First-principles data

[r2SCAN meta-GGA] ScZn4Ge2 (space group P-3m1): density = 5.88 g/cm³, cohesive energy = 2.76 eV/atom, states at Fermi level = 0.186 per eV per atom